hybrid DFT (HSE06) predicts that a (100)-oriented intermetallic Ag3Cu surface (space group P4/nmm) (8.5 Å thick) has a workfunction of 4.14 eV.
DFT (PBEsol) gives the (0001) surface of ScPt2Zn2Ga2 (space group R-3m) (20.7 Å film) a workfunction of 4.00 eV.